First-principles data

Compound; Symmetry; System; Functional; Calculated Eg [eV]; experiment
trigonal GaInPAs; P3m1; (112̄0) slab, 4.1 Å thick; PW91; 1.89; -
GaAl4P4As; R3m; (11-20) surface, 5.8 Å film; AM05; 0.36; -
orthorhombic InAuAsCl; Pmn2₁; -; PBE; 0.00; -
NaRuO2; R-3m; -; PBE; 0.00; -
monoclinic ReTaS₄; Pm; two-dimensional structure, 3L; r2SCAN+rVV10; 0.80; -
Bi2SSeTe; R3m; -; HSE06@PBE; 1.29; -
cubic LiNa₃Cl₄; P4̄3m; -; AM05; 5.08; -
rutile hafnium oxide; -; -; HSE06; 5.63; HfO2 (monoclinic, P21/c): band gap 5.7 eV
γ-CuTi-type AgTi; -; -; RPBE; 0.00; -
claudetite (arsenic trioxide); P2₁/c; two-dimensional structure, 2L; HSE06@PBE; 5.12; bulk As2O3 (monoclinic, P21/c): band gap 4.0 eV
TiAl (titanium aluminide); -; (110)-oriented slab, approx. thickness: 10 Å, orientation: {100} (parent cubic basis); WC; 0.00; -
tetragonal Ti₂HfN₃; I4/mmm; (110) slab, 4.3 Å thick; r2SCAN; 0.00; -